First-principles data

DFT (r2SCAN) predicts that an O atom (bonded to 1 In, 1 Ga and 2 Zn; 3.61 Å from the defect) at interstitial H (charge -1; as H on metal; nearest metals Zn at 1.7 Å, In at 1.9 Å, Zn at 2.9 Å, In at 2.9 Å and In at 3.4 Å) in low-density amorphous InGaZnO4 (5.53 g/cm³) (remark: such values missed their lab check; a learned potential made the glass; usually not the lowest form at this charge) has a quadrupole coupling C_Q of ¹⁷O of -3.64 MHz and a field-gradient asymmetry η of 0.58.